Computed values

derived from the Boltzmann equation for a metal (on r²SCAN's electron-phonon coupling, with PBEsol's spin-orbit correction) gives Al4Ir3Os (No. 166) a κe at 300 K of 312 W m⁻¹ K⁻¹.